Computed values

Task: estimate the hybrid DFT (HSE06) result for a Ni substitutional in cubic C (Fd$\bar{3}$m, cubic) (charge +1, spin 1/2, about C2v symmetry, nucleus: C with 4 C at 1.47 to 1.55 Å, 2.59 Å from the atom with the most spin, mean of 2 alike).
Answer: carbon-13 contact hyperfine coupling -5.68 MHz, dipolar ¹³C hyperfine coupling constant T (A∥ = a$_{iso}$ + 2T) 2.23 MHz, atomic spin population (Voronoi partitioning) 0.012 electrons and s-orbital spin population in the atom's PAW sphere -0.001 electrons